Tl2PdHgI6 (C2/m) / SevenNet-l3i5 (machine-learned potential) / lowest optical phonon frequency at Γ (imaginary shown as negative) 13.76 cm-1
Zn3IrAu2 (P4/mmm, #123) / MACE-MPA-0 (machine-learned potential) / lowest optical phonon frequency at Γ (imaginary shown as negative) 45.87 cm-1